Calculated properties

a Sb_2O≡Ga• centre near the interface of Al₂O₃ on Ga-terminated GaSb(001) (0.2 Å into the GaSb from interface 1, the upper cation-terminated (001) face of GaSb against Al2O3, total charge +1, reaction: Ga-H + H on an anion → bare Ga + H2) was studied in HISS (remark: one path at one site in one model; the reactants have a lower arrangement; not checked against measurements), where its initial state energy (EIS) with respect to the isolated neutral DB, gaseous H₂ and a hole at the GaSb valence band edge equals -0.45 eV.